First-principles data

[optB88-vdW//rev-vdW-DF2] surface reaction cyclo[C(CHCH)CHCHCHCH](ads) → cyclo[C(CHC)CHCHCHCH](ads) + H(ads) on Ru(101̄1) (remark: the same calculation in rev-vdW-DF2 missed its lab check): activation energy from the adsorbed reactant = 0.46 eV